Computed values

loss of one H atom from adsorbed SiHF3 to the Ru(0001) surface, leaving SiF3* and H*
functional: harmonic transition-state theory on RPBE//rev-vdW-DF2
remark: it probably has a faster way to split; no saddle was found on the path
base-10 logarithm of the per-site reverse rate constant in s⁻¹ at 300 °C and unit coverages: 4.7
log10 of the probability of reaction per surface impingement from the gas at 300 °C: -3.7

the reaction H2* → 2 H* on Mo(110) precovered with 8.0 H per nm², 1.12 nm² cell
functional: harmonic transition-state theory on rev-vdW-DF2
remark: this method missed its lab check on clean surfaces' barriers
base-10 logarithm of the per-site reverse rate constant in s⁻¹ at 300 °C and unit coverages: 5.1
log10 of the reactive sticking probability at 300 °C, assuming no blocking by the layer: 0.0

reaction RhCp(CO)2* → Rh(cyclo[CCHCHCHCH])(CO)2* + H* on Rh(111)
functional: harmonic transition-state theory on r2SCAN+rVV10//rev-vdW-DF2
remark: the same calculation in rev-vdW-DF2 missed its lab check on barriers; a ligand is bound by another atom than usual; it probably has a faster way to split; the slab's lower magnetic state isn't used
base-10 logarithm of the per-site reverse rate constant in s⁻¹ at 300 °C and unit coverages: 0.3

O2* → 2 O* on the Si-terminated (112) surface of tetragonal MoSi2 with 7.3 preadsorbed O atoms per nm², 1.24 nm² of surface per periodic cell
functional: harmonic transition-state theory on RPBE//rev-vdW-DF2
remark: the surface itself rearranges; the layer rearranges into a lower form than its reference; the layer has a lower arrangement that the search missed; counts from the reactant's rearranged layer; the top may be too high, as its layer is in a higher form than the reactant's; may include a further rebuilding of the surface
base-10 logarithm of the per-site reverse rate constant in s⁻¹ at 300 °C and unit coverages: -41.2

B2* dissociation into 2 B* on the Al/Ni-terminated NiAl(110) surface
functional: harmonic transition-state theory on rev-vdW-DF2
remark: this method missed its lab check on barriers; the saddle has no imaginary mode on a rigid slab; the surface itself rearranges
base-10 logarithm of the per-site reverse rate constant in s⁻¹ at 300 °C and unit coverages: 4.4

the reaction Co(CO)3(NO)* → Co(CO)2(NO)* + CO* on Co(0001)
functional: harmonic transition-state theory on RPBE//rev-vdW-DF2
remark: it probably has a faster way to split; no saddle, as the path falls straight to the products
base-10 logarithm of the per-site reverse rate constant in s⁻¹ at 300 °C and unit coverages: -0.8
log10 of the probability of reaction per surface impingement from the gas at 300 °C: -6.6

dissociation of adsorbed CH3NH2 into adsorbed CH3 and NH2 on the Si-terminated NbSi2(10-12) surface
functional: harmonic transition-state theory on RPBE//rev-vdW-DF2
base-10 logarithm of the per-site reverse rate constant in s⁻¹ at 300 °C and unit coverages: -9.1
log10 of the probability of reaction per surface impingement from the gas at 300 °C: -12.1

loss of one Br atom from adsorbed AlBr3 to the W(110) surface, leaving AlBr2* and Br*
functional: harmonic transition-state theory on optB88-vdW//rev-vdW-DF2
remark: the same calculation in rev-vdW-DF2 missed its lab check on barriers; a bond is so stretched that an adsorbate may be little more than its pieces
base-10 logarithm of the per-site reverse rate constant in s⁻¹ at 300 °C and unit coverages: 6.6

surface reaction Al(CH3)3Cl_ads → Al(CH3)3_ads + Cl_ads on IrAl(110), Al/Ir termination
functional: harmonic transition-state theory on optB88-vdW//rev-vdW-DF2
remark: the same calculation in rev-vdW-DF2 missed its lab check on barriers; a bond is so stretched that an adsorbate may be little more than its pieces; further bonds break past the saddle
base-10 logarithm of the per-site reverse rate constant in s⁻¹ at 300 °C and unit coverages: 5.5

the reaction Ti(C2H5)Br3* + H* → TiBr3* + C2H6* on Al-terminated γ-TiAl(110)
functional: harmonic transition-state theory on r2SCAN+rVV10//rev-vdW-DF2
remark: the same calculation in rev-vdW-DF2 missed its lab check on barriers; the energy of spin polarization is rev-vdW-DF2's; a much lower path may exist; the slab's lower magnetic state isn't used
base-10 logarithm of the per-site reverse rate constant in s⁻¹ at 300 °C and unit coverages: 1.0

loss of one H atom from adsorbed CH2CH2I to the Cu(111) surface, leaving CH2CHI* and H*
functional: harmonic transition-state theory on rev-vdW-DF2
remark: this method missed its lab check on barriers; only an estimate, as no saddle converged; a reactant or product has no intact minimum
base-10 logarithm of the per-site reverse rate constant in s⁻¹ at 300 °C and unit coverages: 6.6

SiF2I(a) → SiFI(a) + F(a) step on the C49-TiSi2(021) slab terminated by Si (bulk cell with a < c < b)
functional: harmonic transition-state theory on RPBE//rev-vdW-DF2
base-10 logarithm of the per-site reverse rate constant in s⁻¹ at 300 °C and unit coverages: 6.8

Al(CH3)3 + CuCl → Al(CH3)3Cl + Cu reaction with all species adsorbed on Al-terminated θ-CuAl2(001)
functional: harmonic transition-state theory on r2SCAN+rVV10//rev-vdW-DF2
remark: the same calculation in rev-vdW-DF2 missed its lab check on barriers; the surface itself rearranges
base-10 logarithm of the per-site reverse rate constant in s⁻¹ at 300 °C and unit coverages: 9.7

the reaction ScBr* → Sc* + Br* on Al/Sc-terminated Al3Sc(111) precovered with 12.1 N per nm², 1.16 nm² cell
functional: harmonic transition-state theory on rev-vdW-DF2
remark: this method missed its lab check on clean surfaces' barriers; the surface itself rearranges; the layer rearranges into a higher form than its reference, and a lower one may exist; the layer rearranges into a lower form than its reference; an adsorbed state may be short-lived; the layer has a lower arrangement that the search missed; the barrier may be too high, as the path starts above the reactants' lowest state; the saddle has no imaginary mode on a rigid slab; may include a further rebuilding of the surface
base-10 logarithm of the per-site reverse rate constant in s⁻¹ at 300 °C and unit coverages: 6.8

formation of MoONCl* and HCl* from MoO(HCl)NCl* on the Mo/N-terminated (001) facet of β-phase Mo2N
functional: harmonic transition-state theory on RPBE//rev-vdW-DF2
base-10 logarithm of the per-site reverse rate constant in s⁻¹ at 300 °C and unit coverages: 7.3

elementary step WOCl3* + * → WOCl2* + Cl* on tetragonal WSi2(112) with Si termination
functional: harmonic transition-state theory on RPBE//rev-vdW-DF2
base-10 logarithm of the per-site reverse rate constant in s⁻¹ at 300 °C and unit coverages: 2.7

the reaction Co(acac)3* → Co(CH3C(O)CHC(CH2)O)(acac)2* + H* on Al/Co-terminated CoAl(110), acac: acetylacetonate
functional: harmonic transition-state theory on RPBE//rev-vdW-DF2
remark: close to its periodic image, so may depend on the cell's size
base-10 logarithm of the per-site reverse rate constant in s⁻¹ at 300 °C and unit coverages: 10.8

carbon-depositing step CH3C* → CH3* + C* on mixed nickel/silicon-terminated NiSi(111)
functional: harmonic transition-state theory on RPBE//rev-vdW-DF2
remark: the surface itself rearranges
base-10 logarithm of the per-site reverse rate constant in s⁻¹ at 300 °C and unit coverages: -7.1

SiH2CH3* dissociation into CH3* and SiH2* on Ir(111)
functional: harmonic transition-state theory on RPBE//rev-vdW-DF2
remark: only an estimate, as no saddle converged; a reactant or product has no intact minimum
base-10 logarithm of the per-site reverse rate constant in s⁻¹ at 300 °C and unit coverages: 6.7

reaction Al(C2H5)3* + TiCl4* → Al(C2H5)3Cl* + TiCl3* on the Al-terminated Al3Ti(110) surface
functional: harmonic transition-state theory on optB88-vdW//rev-vdW-DF2
remark: the same calculation in rev-vdW-DF2 missed its lab check on barriers; only an estimate, as no saddle converged; a reactant or product has no intact minimum
base-10 logarithm of the per-site reverse rate constant in s⁻¹ at 300 °C and unit coverages: 5.7

the reaction HfNF* → HfF* + N* on Hf/N-terminated HfN(100)
functional: harmonic transition-state theory on rev-vdW-DF2
remark: this method missed its lab check on barriers; the program warned about an electronic state; the saddle has no imaginary mode on a rigid slab
base-10 logarithm of the per-site reverse rate constant in s⁻¹ at 300 °C and unit coverages: 10.3

formation of cyclo[CH2CH2CH2CH2CH2CH]* and H* from cyclo[CH2CH2CH2CH2CH2CH2]* on the TiN(100) facet with N/Ti termination
functional: harmonic transition-state theory on RPBE//rev-vdW-DF2
base-10 logarithm of the per-site reverse rate constant in s⁻¹ at 300 °C and unit coverages: 6.0
log10 of the probability of reaction per surface impingement from the gas at 300 °C: -22.4

H* + TaCl5* → HCl* + TaCl4* on Al-terminated Al3Ta(110)
functional: harmonic transition-state theory on RPBE//rev-vdW-DF2
remark: the program warned about an electronic state; only an estimate, as no saddle converged
base-10 logarithm of the per-site reverse rate constant in s⁻¹ at 300 °C and unit coverages: 2.2

reaction Si2H6* → SiH3SiH2* + H* on Si-terminated CoSi2(111) precovered with 3.6 CO per nm², 1.12 nm² of surface per periodic cell
functional: harmonic transition-state theory on RPBE//rev-vdW-DF2
base-10 logarithm of the per-site reverse rate constant in s⁻¹ at 300 °C and unit coverages: 3.6
log10 of the reactive sticking probability at 300 °C, assuming no blocking by the layer: -12.9

CH2NCH(ads) → CH2NC(ads) + H(ads) on Si-terminated NiSi2(111)
functional: harmonic transition-state theory on r2SCAN+rVV10//rev-vdW-DF2
remark: the same calculation in rev-vdW-DF2 missed its lab check on barriers
base-10 logarithm of the per-site reverse rate constant in s⁻¹ at 300 °C and unit coverages: 4.7